Computed values

With SevenNet-0+D3(BJ) (machine-learned potential), we obtain for Sr2ScO3F [P4/nmm] an E_f of -3.41 eV atom⁻¹.
With GFN1-xTB (tight binding), we obtain for Pb4SSe2Te [R-3m] (R3m order with 40% unlike pairs) an average volume per atom of 26.2 Å³/atom.